Within PET-OMAD-S (machine-learned potential), La₂YIn₃Se₆ in C2/m, #12 is found to have a ΔHf of -1.26 eV/atom. Within r2SCAN, a (110) film of FeCoZn (about 10 Å thick) is found to have a total magnetic moment per atom of 1.44 μB per atom. Within PBEsol, Lu8O8H7F in R3m is found to have a hole effective mass (harmonic mean over directions) of 1.093 m_0, a Hill-averaged shear modulus GH of 62.47 GPa, an E_VRH of 161.4 GPa, a highest Γ-point phonon frequency of the simulation cell of 1145 1/cm, a ΔE_mix vs. R3̄m LuOF and R3̄m LuOH of 4.828 meV/atom and a Voigt-Reuss-Hill Poisson ratio ν_VRH of 0.292. Al substituting for Mo (site 2 of 3) in Mo3VSe3Te5 in P3m1 (1 in 9) was studied in rVV10, where its lattice parameter along the a axis equals 3.538 angstrom, its unit-cell edge length c equals 27.45 angstrom, its avg. dopant–NN distance (6 neighbors) equals 2.781 angstrom and its relative change in volume per atom equals 1.204 %.